Computed values

Calculations on BaSr4Ca4 (space group I4/mmm, tetragonal) with HSE12s yield a near-Fermi-level density of states (DOS, window half-width ≈ 0.2 eV) of 1.051 states/eV per atom.
With PBEsol, we obtain for CoCu2Al3 (space group P-3m1, trigonal) (with the lattice vectors of PtCu2Al3) a near-Fermi-level density of states (DOS, window half-width ≈ 0.2 eV) of 0.320 states/eV per atom.
With LDA, we obtain for Cs2InH5 (space group P4/mmm) a θ_D from the mean sound velocity of 230.5 K.
With OFR2, we obtain for C26H8Br2F14N2O4 (space group P-1, triclinic) a calculated E_gap of 1.8 eV.
With PBEsol, we obtain for famatinite-type Cu3SbSe4 (-1.5% isotropic strain within the (110) plane) a near-Fermi-level density of states (DOS, window half-width ≈ 0.2 eV) of 0.322 states/eV per atom, an energy difference ΔE with respect to the unstrained lattice of 3.190 meV atom⁻¹ and an average in-plane stress (tensile positive) of -1.441 GPa.
Calculations on Zr4TiMg5 (space group P4/mmm, tetragonal) (+1% isotropic strain within the (001) plane) with PBEsol yield a near-Fermi-level density of states (DOS, window half-width ≈ 0.2 eV) of 0.690 states/eV per atom, an energy difference ΔE with respect to the unstrained lattice of 0.509 meV atom⁻¹ and an average in-plane stress (tensile positive) of 0.381 GPa.
Calculations on MnZn2InN (space group P4/mmm) with HSE06 yield a calculated E_gap of 0.0 eV.
Calculations on Pb3STe2 (space group Immm, orthorhombic) (-1.5% isotropic strain within the (010) plane) with PBEsol yield an energy difference ΔE with respect to the unstrained lattice of 6.446 meV atom⁻¹ and an average in-plane stress (tensile positive) of -2.300 GPa.